Calculated properties

With PBE, we obtain for the point defect Sb_Bi (next to 2 La, 7 Li and 1 Y) in Li-La-Y-Bi compound Li6LaYBi4 (P2/m, #10) (1 out of 8) a substitution energy of -0.4 eV.
Calculations on the point defect Sb_S (site 1 of 3) in TaMoS3Se (P3m1, #156) (1 out of 12) with r2SCAN+D3(BJ) yield a substitution energy of 2.7 eV.
With SevenNet-l3i5 (machine-learned potential), we obtain for the point defect Ni_Au in Au-Li compound AuLi3 (Fm-3m, #225) (1 out of 8) a substitution energy of 1.8 eV.
Calculations on the point defect S_N (site 2 of 2) in beta-Si3N4 (1 out of 24) with LAK (remark: doubtful: it includes the strain energy of another functional's geometry) yield a substitution energy of 6.6 eV.
Calculations on the point defect Pt_Ni (next to 4 Ni) in nickel boride (Ni23B6) (Fm-3m, #225) (1 out of 23) with PET-OMat-S (machine-learned potential) yield a substitution energy of -0.3 eV.
Calculations on the point defect F_O in ordered Mg0.5Zn0.5O (R-3m, #166) (1 out of 14) with SevenNet-0 (machine-learned potential) yield a substitution energy of 1.1 eV.
Calculations on the point defect P_Te (next to 3 Bi) in GeBiSbTe4 (R3m, #160) (1 out of 16) with LDA (remark: doubtful: it includes the strain energy of another functional's geometry) yield a substitution energy of 0.8 eV.
With PBEsol, we obtain for Cl substituting for N (site 2 of 2) in Hf2TiN3 (C2/m) (1 in 15) a substitution energy of 4.8 eV.
With r2SCAN+D3(BJ), we obtain for the point defect Ge_Al (site 4 of 4) in ordered AlSe0.75S0.25 (P3m1, #156) (1 out of 16) a substitution energy of 2.0 eV.
Calculations on the point defect Fe_Al in AlBN2 (P3m1, #156) (1-in-9 doping, with -1.6% equibiaxial strain parallel to (0001)) with PBEsol yield a substitution energy of 3.9 eV.
Calculations on Hf substituting for Zr in ZrSi2 (C2/c) (1 in 10) with PBE yield a substitution energy of 0.3 eV.
With PBE+D3(BJ), we obtain for the point defect As_S in hexagonal CdS (1 out of 18) (remark: doubtful: it includes the strain energy of another functional's geometry) a substitution energy of 2.6 eV.
With PET-OMat-S (machine-learned potential), we obtain for the point defect Cu_Fe in Fe-Au compound FeAu7 (I4/mmm, #139) (1 out of 4) (remark: doubtful) a substitution energy of -0.8 eV.
Calculations on the point defect Sb_Si (6-fold site) in ordered Ge1.5Si1.5N4 (R-3m, #166) (1 out of 6) with PBE (remark: doubtful: it includes the strain energy of another functional's geometry) yield a substitution energy of 5.4 eV.
With SevenNet-l3i5 (machine-learned potential), we obtain for B substituting for C in TiHfCN (R3m) (1 in 7) a substitution energy of 1.3 eV.
With SevenNet-0 (machine-learned potential), we obtain for the point defect Ga_Al (10-fold site) in Pt-Cu-Al compound PtCuAl4 (R-3m, #166) (1 out of 16) a substitution energy of 0.2 eV.
Calculations on the point defect Zn_Sc in scandium aluminum nitride (ScAl5N6) (R3, #146) (1 out of 4) with LDA yield a substitution energy of 4.8 eV.
With LAK, we obtain for Sn substituting for Al in ScAlAs2 (R-3m) (1 in 7) (remark: doubtful: it includes the strain energy of another functional's geometry) a substitution energy of 1.5 eV.
Calculations on the point defect Sc_Zr in ordered Hf0.5Zr0.5O2 (Pmn2_1, #31) (1 out of 4) with PBE (remark: doubtful: it includes the strain energy of another functional's geometry) yield a substitution energy of 2.4 eV.
Calculations on the point defect Zn_Cd (site 3 of 3) in ordered Cd0.6Hg0.4Te (Cm, #8) (1 out of 9) with SevenNet-l3i5 (machine-learned potential) yield a substitution energy of 0.1 eV.
With r2SCAN, we obtain for the point defect Ga_Al (site 1 of 2) in scandium indium aluminum sulfide (ScInAl2S6) (R3, #146) (1 out of 8) a substitution energy of 1.5 eV.
Calculations on the point defect Nb_Zr in zirconium tungsten aluminum carbide (ZrWAlC) (P-6m2, #187) (1 out of 8) with PET-OMAD-S (machine-learned potential) yield a substitution energy of 0.3 eV.
Calculations on the point defect W_Mo (next to 6 Se) in MoSeTe (P-6m2, #187) (1 out of 8) with PBE (remark: doubtful: it includes the strain energy of another functional's geometry) yield a substitution energy of 0.3 eV.
Calculations on Au substituting for Cd (next to 1 S and 3 Se) in Cd4S2SeTe (P3m1) (1 in 16) with PBEsol yield a substitution energy of 1.9 eV.
With r2SCAN+D3(BJ)-ATM, we obtain for the point defect Sb_As (site 2 of 5) in In6PAs5 (P3m1, #156) (1 out of 20) a substitution energy of 0.5 eV.
Calculations on the point defect Ta_Hf (site 2 of 2) in hafnium titanium niobium nitride (Hf2TiNbN4) (P2/m, #10) (1 out of 8) with PET-OMat-S (machine-learned potential) yield a substitution energy of 1.8 eV.
With r2SCAN, we obtain for the point defect Cu_Mg in barium magnesium phosphide (BaMg2P2) (P-3m1, #164) (1 out of 12) a substitution energy of 2.4 eV.
Calculations on the point defect Ag_Li (next to 2 Fe, 4 Li and 4 N) in lithium iron nitride (Li3FeN2) (C2/c, #15) (1 out of 12) with PBE yield a substitution energy of 3.3 eV.
Calculations on the point defect Cd_As in K2As2SnS6 (P-3, #147) (1 out of 6) with r2SCAN+rVV10 (remark: doubtful: it includes the strain energy of another functional's geometry) yield a substitution energy of 1.6 eV.
With r2SCAN+D3(BJ), we obtain for the point defect Bi_Te (site 2 of 2) in ordered ZrS0.5SeTe0.5 (P3m1, #156) (1 out of 8) a substitution energy of 1.4 eV.
Calculations on the point defect Sb_Se (site 4 of 4) in SnSSe (Cm, #8) (1 out of 8) with PBE+D3(BJ) yield a substitution energy of 1.6 eV.
Calculations on Hf substituting for Y in YSi2 (P6/mmm) (1 in 12) with PET-OMAD-S (machine-learned potential) yield a substitution energy of 1.3 eV.